Computed values

Compound  Symmetry  Case  Functional  Remark  Result  lab value
double perovskite Ba$_{2}$ZnReO$_{6}$  -  -  r²SCAN+rVV10  -  largest spin moment on one atom 0.557 μB  -
NiCu$_{2}$Al  I-4m2  -  LDA  -  elastic constant C13 176.4 GPa; elastic constant C33 225.5 GPa; elastic constant C44 122.9 GPa; Poisson's ratio (Hill average) 0.341; longitudinal speed of sound in a polycrystal 5.934 km/s; transverse speed of sound in a polycrystal 2.914 km/s  -
Bi$_{3}$O$_{4}$Br  P4/mmm  Ge dopant on a Bi site (GeBi) (8-fold site), 1/12 substitution  evGW@r²SCAN  -  theoretical gap between filled and empty levels 1.241 eV  -
W2Mo2S5Te3  P3m1  Bi substituting for Te (site 3 of 3), 1 in 9  r²SCAN+D3(BJ)  doubtful: the moment doesn't fit the electron count, so bands are partly filled on this k-mesh  net spin moment of the cell 0.532 μB; largest spin moment on one atom 0.115 μB  -
Ba$_{2}$Ga$_{3}$Al  Fmmm  neutral Ba monovacancy (VBa) (next to 2 Al and 10 Ga), supercell size: 24 atoms, reference: pure elements  PET-OMat-S (machine-learned potential)  -  formation energy 2.58 eV  -
Ni$_{6}$Zn$_{8}$Ga  R-3  (0001) surface plane, 9.7 Å thick film  SOGGA  -  density of states within about 0.2 eV of the Fermi level 0.630 states/eV per atom  -
CaCoNi$_{2}$Ga$_{4}$  R-3m  (11-20) surface plane, 10.0 Å thick film  HSE06  -  theoretical band gap 0.00 eV  -
Sr$_{2}$PtZn$_{7}$  P-4m2  -  HSE06  -  density of states within about 0.4 eV of the Fermi level 0.396 states/eV per atom  -
MgIn$_{2}$Ga  I-4m2  -  SevenNet-l3i5 (machine-learned potential)  -  lowest optical phonon at the zone centre (negative if imaginary) 44.93 cm⁻¹  -
TeAsCl  P6$_{3}$mc  free-standing 2D crystal, 5-layer slab  HSE06+D3(BJ)  -  theoretical band gap 0.00 eV  -
Ni3Au2In2  R-3m  (0001) surface, 20.0 Å film  LDA  -  density of states within about 0.2 eV of the Fermi level 0.546 states/eV per atom  -
Ba$_{2}$Au  I4/mmm  -  HSE06  -  density of states within about 0.4 eV of the Fermi level 0.809 states/eV per atom  -
Ti$_{2}$Ni$_{3}$Si$_{4}$  P-3m1  (11-20) surface plane, 3.8 Å thick film  r²SCAN  -  mean distance to the nearest neighbour 2.272 Å; distance between the film's outermost nuclei 2.012 Å; shortest distance between two atoms 2.241 Å  -
Ir$_{2}$ZnGa  Fm-3m  Cd dopant on a Ga site (CdGa), 1/8 substitution  PET-OMat-S (machine-learned potential)  -  substitution energy 1.86 eV  -
Ga$_{4}$P$_{3}$Sb  P3m1  neutral P monovacancy (VP) (site 3 of 3), 32-atom supercell  HSE06  -  theoretical widest gap near the Fermi level 0.321 eV; theoretical gap between filled and empty levels 0.000 eV  -
Pt2Sn2MoWS12  C2  -  HSE06  -  theoretical band gap 0.44 eV  -
Mg$_{2}$Ti$_{3}$AlS$_{8}$  R-3m  Ag dopant on a Mg site (AgMg), 1/4 substitution  vdW-DF-cx  doubtful: it includes the strain energy of another functional's geometry  substitution energy 1.97 eV  -
InAl$_{3}$N$_{2}$P$_{2}$  P3m1  (11-20) surface plane, 5.3 Å thick film  r²SCAN  -  surface energy 0.51 J/m2  -
YPt$_{6}$Ga  P4/mmm  Pd dopant on a Pt site (PdPt) (next to 2 Ga, 8 Pt and 2 Y), 1/24 substitution  HISS  -  density of states within about 0.4 eV of the Fermi level 0.458 states/eV per atom  -
SrBi$_{2}$O$_{4}$  C2/m  As dopant on an O site (AsO) (site 3 of 4), 1/16 substitution  rVV10  -  substitution energy 4.82 eV  -
Mg$_{3}$HgTeSe$_{3}$  R3m  -  PBEsol+D3  -  hole mass (harmonic mean over directions) 0.317 m_e; energy of mixing from Mg3HgTe4 and Mg3HgSe4 in the P-43m structure 11.21 meV/atom  -
YNiIn  P-62m  (10-10) surface plane, 6.4 Å thick film  r²SCAN+rVV10  doubtful  density of states within about 0.2 eV of the Fermi level 1.026 states/eV per atom  -
MoSi2-type Au$_{2}$Al  -  Cd dopant on an Al site (CdAl), 1/16 substitution  SOGGA11  doubtful: it includes the strain energy of another functional's geometry  substitution energy 1.10 eV  -
Ba$_{2}$Zn$_{4}$InGe$_{3}$  P-4m2  -  PBEsol  -  density of states within about 0.4 eV of the Fermi level 0.292 states/eV per atom  -
ScMnFeB2  I-4m2  neutral Mn-on-Sc antisite, 25-atom cell  PBEsol+DMFT  -  largest lasting moment of a d shell in the paramagnet 3.336 μB; largest instantaneous moment of a d shell 3.566 μB  -
Hf$_{4}$AgAu$_{3}$Cu$_{16}$  P-43m  -  r²SCAN  -  density of states within about 0.4 eV of the Fermi level 0.408 states/eV per atom; energy of mixing from HfAuCu4 and HfAgCu4 in the F-43m structure -1.007 meV/atom  -
Zr$_{6}$CN  P-31c  neutral N self-interstitial (N$_{i}$), 32-atom supercell  WC  -  density of states within about 0.4 eV of the Fermi level 0.891 states/eV per atom  -
Rh$_{8}$Ni  I4/mmm  -  HSE03  -  density of states within about 0.2 eV of the Fermi level 1.224 states/eV per atom  -
TaTiP$_{2}$  Pc  -  PBEsol  -  density of states within about 0.4 eV of the Fermi level 0.662 states/eV per atom; energy of mixing from TiP and TaP in the I41md structure 1.710 meV/atom  -
LaFe  R-3m  (11-20) surface plane, 7.9 Å thick film  HSEsol  doubtful: the result may owe much to the strain of another method's geometry  largest spin moment on one atom 2.494 μB  -
V$_{5}$P$_{3}$  P6$_{3}$/mcm  neutral interstitial C atom (C$_{i}$), 32-atom supercell, P-rich conditions  N12  doubtful: it includes the strain energy of another functional's geometry  formation energy -1.19 eV  -
orthorhombic AgAlO$_{2}$  -  -  HSE06  -  theoretical widest gap near the Fermi level 2.375 eV; theoretical gap between filled and empty levels 2.375 eV  band gap = 2.95 eV (orthorhombic β)